{"formula": "gas-phase reaction Ru(EtCp)(dmpd) + Si(NH2)4 → Ru(NHSi(NH2)3)(dmpd) + EtCpH", "case": "second reactant: a molecular model of an amino group; surface modeled: silicon nitride; EtCpH: 1-ethylcyclopentadiene, dmpd: 2,4-dimethylpentadienyl", "xc": "r²SCAN-D4//ωB97X-D3(BJ)", "remark": "not checked against measurements; the new group bends back onto the metal, which a surface may not allow", "enthalpy of reaction at 298 K [kJ mol⁻¹]": 150.0}